When cubic AlBr (aluminum bromide) (F-43m, #216) is calculated with r2SCAN meta-GGA, the electronic contribution to the dielectric constant from r2SCAN is 4.27. When Hf2WC3 (C2/m) is calculated with r2SCAN meta-GGA, the mass density is 13.75 g/cm3, the energy above the convex hull of competing phases is 83 meV atom⁻¹, the E_coh is 7.96 eV per atom and the density of states at the Fermi level is 0.27 per eV per atom.